* C<sub>24</sub>H<sub>28</sub>B<sub>2</sub>CaN<sub>16</sub>O<sub>2</sub> (#2): HSE06 calculated least direct gap 5.54 eV, calculated band gap with spin-orbit coupling 5.47 eV
* C2H9Ag2N2S3Sb (Pc): r2SCAN+rVV10 formation energy -0.24 eV per atom
* HfZr<sub>2</sub>Bi<sub>3</sub> (#63): r2SCAN+rVV10 elastic constant (C44) 41.6 GPa, elastic constant (C55) 75.0 GPa, elastic constant (C66) 74.2 GPa
* Ni<sub>2</sub>RuPd (#123): r2SCAN formation energy 0.10 eV per atom
* (H<sub>3</sub>O)CdCl<sub>3</sub> (#62): r2SCAN+rVV10 hole mass (along a) 1.6 m_e, hole mass (along b) 2.0 m_e
* Tl<sub>2</sub>GaSnSe<sub>4</sub> (#5): r2SCAN+rVV10 states at Fermi level with spin-orbit coupling 0.18 per eV per atom
* CaTi2Pd9 (P4/mmm): r2SCAN mean Bader basin volume (Ca) 11.3 Å³, mean Bader basin volume (Ti) 9.6 Å³, mean Bader basin volume (Pd) 17.3 Å³
* RbTl<sub>3</sub>Br<sub>4</sub> (#65): r2SCAN+rVV10 electron density of states mass 0.65 m_e, effective density of conduction states at 300 K 1.3e+19 per cm³, distance to the next conduction band 0.28 eV, hole mass 0.45 m_e, hole density of states mass 0.68 m_e, effective density of valence states at 300 K 1.4e+19 per cm³